F-transfer step from adsorbed PF2 to the Ru(0001) surface, PF2* → PF* + F* / harmonic transition-state theory on RPBE//rev-vdW-DF2 / log10 k_fwd (s⁻¹) at 200 °C: 5.4 / log10 k_fwd (s⁻¹) at 300 °C: 6.7 / log10 k_fwd (s⁻¹) at 400 °C: 7.6 / log10 of the reverse rate constant in s⁻¹ at 300 °C, per site at unit coverages: 5.8
perovskite (SrTiO3)_4 containing 1 substitutional Ba at Sr positions, (001) epilayer, in-plane strain ε∥ = +2%, space group Pm, pseudocubic a ≤ b / LDA (remark: the same calculation in PBEsol on the r2SCAN+rVV10 structure missed its lab check; functionals give different space groups; for one orientation of the dopants) / high-frequency dielectric constant along a: 5.80 / ion-clamped dielectric constant along b: 5.80 / c-axis electronic dielectric constant: 6.22